Calculated properties

compound  space group  system  method  result
monoclinic Ge2SSe7Sn2  #6  Ge-site B (next to 2 S and 4 Se), 1-in-4 replacement  rVV10  lattice constant a 6.678 Å; unit cell dimension b 3.914 Å; cell parameter along the c axis 11.74 Å; relative change in volume per atom 2.651 %
24R-CSi  #160  Si-site Li (site 4 of 8), dopant: Li, 12.5%  r²SCAN  lattice constant a 3.074 Å; cell parameter along the c axis 63.23 Å; average distance from the dopant site to its 4 nearest neighbors 2.220 Å; relative change in volume per atom 4.309 %